SnIn3Sc3Se7 (space group R3) | r2SCAN+rVV10 | density 5.38 g/cm³ | energy above competing phases 136 meV/atom | cohesive energy 4.23 eV/atom
ScZr2CTe (space group Cmcm) | r2SCAN, from the optical spectrum | plasma energy of the free electrons 2.79 eV
SnNb2Ti (space group P42/mmc) | r2SCAN | theoretical band gap 0.00 eV
PdK2H3 (space group Immm) | r2SCAN+rVV10 | magnetic moment 0.00 μB per atom